Calculations on a (0001)-oriented In₂Pd₂Sc surface (space group P3̄m1) (16.4 Å thick film) with HSE06 hybrid DFT yield a DOS within ~0.2 eV of EF of 0.321 states/eV per atom. Calculations on Cd2ZnSe3 (space group P31m) with r²SCAN+D4 yield an atomic volume of 26 Å^3/atom. Calculations on CrN₄Ti₃ (space group R3̄m) with GGA-PBEsol yield a K0 of 297 GPa. Calculations on Tl substituting for Cd (Tl_Cd) (site 1 of 5) in ordered CdS₀.₂Te₀.₈ (space group Cm) (1/15 substitution) with GGA-PBEsol (remark: doubtful) yield a substitution energy of 1.1 eV.